r²SCAN with spin–orbit coupling gives Mn₂Co₅SiB₂ (P4/mbm, tetragonal) a magnetocrystalline anisotropy constant of 0.66 MJ/m³, an anisotropy energy E_ani of 0.058 meV per magnetic atom, a μ₀H_a of 1.5 T, a hardness parameter κ of 0.80 and a theoretical limit of the magnetic energy product (BH)_max of 259 kJ/m³.

r²SCAN with spin–orbit coupling gives Ni14AlAs (P4/mmm) a magnetocrystalline anisotropy constant of 0.034 MJ/m³ and an anisotropy energy E_ani of 0.0031 meV per magnetic atom.

r²SCAN with spin–orbit coupling predicts that MnAl₂ (Cmmm, orthorhombic) has a magnetocrystalline anisotropy constant of 0.11 MJ/m³ and an anisotropy energy E_ani of 0.029 meV per magnetic atom.

r²SCAN with spin–orbit coupling predicts that NiRh₃ (Pmmm, orthorhombic) has a magnetocrystalline anisotropy constant of 0.043 MJ/m³ and an anisotropy energy E_ani of 0.014 meV per magnetic atom.

r²SCAN with spin–orbit coupling gives Ba₃SrFe₂O₉ (P3̄m1, trigonal) a magnetocrystalline anisotropy constant of -0.0049 MJ/m³ and an anisotropy energy E_ani of -0.0032 meV per magnetic atom.

r²SCAN with spin–orbit coupling predicts that Y₂Co₂Ag (Cmmm, orthorhombic) has a magnetocrystalline anisotropy constant of 0.11 MJ/m³ and an anisotropy energy E_ani of 0.034 meV per magnetic atom.

r²SCAN with spin–orbit coupling predicts that Mn₂FeAl (Imm2, orthorhombic) has a magnetocrystalline anisotropy constant of 0.32 MJ/m³ and an anisotropy energy E_ani of 0.034 meV per magnetic atom.

r²SCAN with spin–orbit coupling gives Fe₅Co₂ (C2/m, monoclinic) a magnetocrystalline anisotropy constant of 0.091 MJ/m³, an anisotropy energy E_ani of 0.0065 meV per magnetic atom, a μ₀H_a of 0.091 T and a theoretical limit of the magnetic energy product (BH)_max of 174 kJ/m³.

r²SCAN with spin–orbit coupling predicts that Co₂Pd₃ (R3̄m, rhombohedral) has a magnetocrystalline anisotropy constant of 0.14 MJ/m³ and an anisotropy energy E_ani of 0.029 meV per magnetic atom.

r²SCAN with spin–orbit coupling gives V2Co2Pt (P4/mbm) a magnetocrystalline anisotropy constant of -0.29 MJ/m³ and an anisotropy energy E_ani of -0.055 meV per magnetic atom.

r²SCAN with spin–orbit coupling predicts that Hf₂ZrFe₉ (R3̄m, rhombohedral) has a magnetocrystalline anisotropy constant of -0.38 MJ/m³ and an anisotropy energy E_ani of -0.044 meV per magnetic atom.

r²SCAN with spin–orbit coupling gives YCo₉Al₂ (P4/mbm, tetragonal) a magnetocrystalline anisotropy constant of 0.24 MJ/m³, an anisotropy energy E_ani of 0.025 meV per magnetic atom, a μ₀H_a of 0.55 T, a hardness parameter κ of 0.50 and a theoretical limit of the magnetic energy product (BH)_max of 235 kJ/m³.

r²SCAN with spin–orbit coupling predicts that C₁₂H₂₄MnN₆O₈ (P1̄, triclinic) has a magnetocrystalline anisotropy constant of 0.0014 MJ/m³ and an anisotropy energy E_ani of 0.0038 meV per magnetic atom.

r²SCAN with spin–orbit coupling predicts that Ni₂Rh₄IrPt₂ (C2/m, monoclinic) has a magnetocrystalline anisotropy constant of 2.37 MJ/m³, an anisotropy energy E_ani of 0.30 meV per magnetic atom, a μ₀H_a of 13 T, a hardness parameter κ of 3.87 and a theoretical limit of the magnetic energy product (BH)_max of 40 kJ/m³.

r²SCAN with spin–orbit coupling predicts that W2CrRh9 (P4/mmm) has a magnetocrystalline anisotropy constant of 1.27 MJ/m³ and an anisotropy energy E_ani of 1.3 meV per magnetic atom.

r²SCAN with spin–orbit coupling predicts that Hf₃MnRu₂ (P4/mmm, tetragonal) has a magnetocrystalline anisotropy constant of -0.59 MJ/m³ and an anisotropy energy E_ani of -0.38 meV per magnetic atom.

r²SCAN with spin–orbit coupling gives Fe₂Si (P6̄2m, hexagonal) a magnetocrystalline anisotropy constant of -0.32 MJ/m³ and an anisotropy energy E_ani of -0.035 meV per magnetic atom.

r²SCAN with spin–orbit coupling predicts that Fe₂ZrGa (Pmma, orthorhombic) has a magnetocrystalline anisotropy constant of 0.60 MJ/m³ and an anisotropy energy E_ani of 0.11 meV per magnetic atom.

r²SCAN with spin–orbit coupling predicts that La₆FeAs₂ (P6̄2m, hexagonal) has a magnetocrystalline anisotropy constant of 0.023 MJ/m³ and an anisotropy energy E_ani of 0.035 meV per magnetic atom.

r²SCAN with spin–orbit coupling gives MnRhIr₂ (I4/mmm, tetragonal) a magnetocrystalline anisotropy constant of -11.0 MJ/m³ and an anisotropy energy E_ani of -3.8 meV per magnetic atom.

r²SCAN with spin–orbit coupling predicts that CrNiPd₂ (P4/mmm, tetragonal) has a magnetocrystalline anisotropy constant of 0.0098 MJ/m³ and an anisotropy energy E_ani of 0.0017 meV per magnetic atom.

r²SCAN with spin–orbit coupling predicts that BiRuSbO₆ (P3̄1c, trigonal) has a magnetocrystalline anisotropy constant of -3.31 MJ/m³ and an anisotropy energy E_ani of -2.5 meV per magnetic atom.

r²SCAN with spin–orbit coupling predicts that Ti₂VGe (P4/mmm, tetragonal) has a magnetocrystalline anisotropy constant of 0.44 MJ/m³ and an anisotropy energy E_ani of 0.17 meV per magnetic atom.

r²SCAN with spin–orbit coupling gives MnPdBr₆ (C2/m, monoclinic) a magnetocrystalline anisotropy constant of 0.19 MJ/m³ and an anisotropy energy E_ani of 0.25 meV per magnetic atom.